DFT results

Compound; System; Theory; Remark; Segregation energy from a substitutional site in bulk TiSi2 (negative if bound) [eV]
substitutional Ni on Ti sites at the (011) twin boundary of C54-TiSi2; substituting on the most compressed Ti site, one solute atom per 1.13 nm², with a the shortest axis and c the longest; r²SCAN; not checked against measurements; 0.08
P substituting for Ti at the coherent interface of C54 TiSi2(001) with O-terminated α-quartz SiO2(0001); substituting on the most compressed Ti site, one solute atom per 0.59 nm², matched at 1:1 surface cells, rotated by 0.1°, SiO2 strained by -2.9% and -3.4%, with a the shortest axis and c the longest; r²SCAN; "not checked against measurements; an idealized interface, with no sites tried inside the SiO2; the solute relaxes over 1 Å off that site"; -2.34
P substituting for Si at the coincidence interface of C54 TiSi2(001) with Si-terminated 3C-SiC(111); substituting on the most compressed Si site, one solute atom per 0.59 nm², matched at 3:7 surface cells, rotated by 10.7°, SiC strained by 1.6% and 1%, with a the shortest axis and c the longest; r²SCAN; "not checked against measurements; an idealized interface, with no sites tried inside the SiC"; 0.06